{"formula": "In₄CaSr₂O₉", "sg": "R32", "xc": "HSE06", "remark": "doubtful: the cell and its end members may not have kept one structure", "enthalpy of mixing ΔH_mix from the R32 end members Sr₃In₄O₉ and Ca₃In₄O₉ [meV atom⁻¹]": 10.06}